Calculated properties

NASICON-type NaZr2As3O12 by r2SCAN shifted to the HSE06 gap → zero-frequency electronic refractive index 1.69, ε∞ 2.86, refractive index at 589 nm 1.71, birefringence Δn at long wavelengths 0.007, Δn at 589 nm 0.006, Vd 45
TlHP2O6 [P-1] by r2SCAN shifted to the HSE06 gap → zero-frequency electronic refractive index 1.65, ε∞ 2.72, refractive index at 589 nm 1.67, birefringence Δn at long wavelengths 0.066, Δn at 589 nm 0.070, Vd 44
C12H8S4 [P-1] by r2SCAN+rVV10 shifted to the HSE06 gap → zero-frequency electronic refractive index 2.01, ε∞ 4.03, refractive index at 589 nm 2.09, birefringence Δn at long wavelengths 0.449, Δn at 589 nm 0.530, Vd 16
C9H12O4 [P-1] by r2SCAN+rVV10 shifted to the HSE06 gap → zero-frequency electronic refractive index 1.62, ε∞ 2.63, refractive index at 589 nm 1.64, birefringence Δn at long wavelengths 0.095, Δn at 589 nm 0.107, Vd 47
InNiLiF6 [P42nm] by r2SCAN+U shifted to the HSE06 gap → zero-frequency electronic refractive index 1.50, ε∞ 2.26, refractive index at 589 nm 1.51, birefringence Δn at long wavelengths 0.029, Δn at 589 nm 0.030, Vd 70
MgCuCaF6 [P-31c] by r2SCAN shifted to the HSE06 gap → zero-frequency electronic refractive index 1.41, ε∞ 2.00, refractive index at 589 nm 1.42, birefringence Δn at long wavelengths 0.027, Δn at 589 nm 0.028, Vd 99
SrLaNiTaO6 [F-43m] by r2SCAN+U shifted to the HSE06 gap → zero-frequency electronic refractive index 2.08, ε∞ 4.32, refractive index at 589 nm 2.12, Vd 36, direct optical absorption onset E_onset at 1 μm⁻¹ 4.98 eV, computed absorption onset energy minus bandgap 0.18 eV
Ce2Hf2O7 [Fd-3m] by r2SCAN+U shifted to the HSE06 gap → zero-frequency electronic refractive index 1.97, ε∞ 3.88, refractive index at 589 nm 2.00, Vd 47, direct optical absorption onset E_onset at 1 μm⁻¹ 3.80 eV, computed absorption onset energy minus bandgap 0.00 eV
Rb3Ce2ScSe6 [C2/m] by r2SCAN+rVV10 shifted to the HSE06 gap → zero-frequency electronic refractive index 2.09, ε∞ 4.36, refractive index at 589 nm 2.16, birefringence Δn at long wavelengths 0.100, Δn at 589 nm 0.118, Vd 22
CsNaU2O7 [P4/mmm] by r2SCAN shifted to the HSE06 gap with spin–orbit coupling → zero-frequency electronic refractive index 1.97, ε∞ 3.88, refractive index at 589 nm 2.03, birefringence Δn at long wavelengths 0.000, Δn at 589 nm 0.017, Vd 21
ordered CsMg0.5Zn0.5As [Ibam] by r2SCAN+rVV10 shifted to the HSE06 gap → zero-frequency electronic refractive index 2.74, ε∞ 7.51, refractive index at 589 nm 3.22, birefringence Δn at long wavelengths 0.160, Δn at 589 nm 0.381, direct optical absorption onset E_onset at 1 μm⁻¹ 2.00 eV
SrAg2GeSe2S2 [C2] by r2SCAN shifted to the HSE06 gap → zero-frequency electronic refractive index 2.54, ε∞ 6.43, refractive index at 589 nm 2.75, birefringence Δn at long wavelengths 0.190, Δn at 589 nm 0.274, direct optical absorption onset E_onset at 1 μm⁻¹ 2.44 eV
Cu2YCeO2Te2 [P4mm] by r2SCAN shifted to the HSE06 gap → zero-frequency electronic refractive index 2.61, ε∞ 6.80, refractive index at 589 nm 2.77, birefringence Δn at long wavelengths 0.053, Δn at 589 nm 0.086, direct optical absorption onset E_onset at 1 μm⁻¹ 2.66 eV
TiCrZnS4 [Imma] by r2SCAN shifted to the HSE06 gap → zero-frequency electronic refractive index 2.89, ε∞ 8.38, refractive index at 589 nm 3.23, birefringence Δn at long wavelengths 0.148, Δn at 589 nm 0.441, direct optical absorption onset E_onset at 1 μm⁻¹ 1.72 eV
SnMgBi2O6 [P21/c] by r2SCAN shifted to the HSE06 gap → zero-frequency electronic refractive index 2.31, ε∞ 5.34, refractive index at 589 nm 2.40, birefringence Δn at long wavelengths 0.049, Δn at 589 nm 0.054, Vd 20
Ca2MnS3 [Pnma] by r2SCAN shifted to the HSE06 gap → zero-frequency electronic refractive index 2.27, ε∞ 5.15, refractive index at 589 nm 2.38, birefringence Δn at long wavelengths 0.019, Δn at 589 nm 0.027, Vd 15
Rb2HfS3 [Cmcm] by r2SCAN+rVV10 shifted to the HSE06 gap → zero-frequency electronic refractive index 2.06, ε∞ 4.26, refractive index at 589 nm 2.18, birefringence Δn at long wavelengths 0.126, Δn at 589 nm 0.213, Vd 10
Tm2O2S [P-3m1] by r2SCAN shifted to the HSE06 gap → zero-frequency electronic refractive index 2.15, ε∞ 4.63, refractive index at 589 nm 2.20, birefringence Δn at long wavelengths 0.002, Δn at 589 nm 0.001, Vd 32
Cs3TlNp2Se6 [C2/m] by r2SCAN+rVV10 shifted to the HSE06 gap → zero-frequency electronic refractive index 2.47, ε∞ 6.11, refractive index at 589 nm 2.51, birefringence Δn at long wavelengths 0.360, Δn at 589 nm 0.221, direct optical absorption onset E_onset at 1 μm⁻¹ 1.48 eV
Ac2PmNa3Te6 [C2/m] by r2SCAN+rVV10 shifted to the HSE06 gap → zero-frequency electronic refractive index 2.53, ε∞ 6.41, refractive index at 589 nm 2.82, birefringence Δn at long wavelengths 0.118, Δn at 589 nm 0.185, direct optical absorption onset E_onset at 1 μm⁻¹ 2.77 eV
IrCuS2 [C2/m] by r2SCAN shifted to the HSE06 gap → zero-frequency electronic refractive index 3.57, ε∞ 12.7, refractive index at 589 nm 4.30, birefringence Δn at long wavelengths 0.358, Δn at 589 nm 0.651, direct optical absorption onset E_onset at 1 μm⁻¹ 1.75 eV
C16H8O10V2 [I4122] by r2SCAN+rVV10 shifted to the HSE06 gap → zero-frequency electronic refractive index 1.49, ε∞ 2.21, refractive index at 589 nm 1.52, birefringence Δn at long wavelengths 0.125, Δn at 589 nm 0.137, Vd 22
scheelite-type YAsO4 [I41/a] by r2SCAN shifted to the HSE06 gap → zero-frequency electronic refractive index 1.87, ε∞ 3.49, refractive index at 589 nm 1.89, birefringence Δn at long wavelengths 0.033, Δn at 589 nm 0.035, Vd 56
BiSeO3Cl [P212121] by r2SCAN shifted to the HSE06 gap with spin–orbit coupling → zero-frequency electronic refractive index 2.07, ε∞ 4.29, refractive index at 589 nm 2.14, birefringence Δn at long wavelengths 0.110, Δn at 589 nm 0.123, Vd 20